Calculated properties

Formula  Method  Average electron effective mass [m0]
beta-Ge₃N₄  GGA-PBEsol  0.23